Simulation summary

surface reaction Al(CH3)I_ads → AlI_ads + CH3_ads over Mo(321) by harmonic transition-state theory on r2SCAN+rVV10//rev-vdW-DF2 (remark: the same calculation in rev-vdW-DF2 missed its lab check on barriers; no saddle, as the path falls straight to the products; a reactant or product has no intact minimum) → log10 of the backward rate constant in s⁻¹ (300 °C, per site at unit coverages) 2.6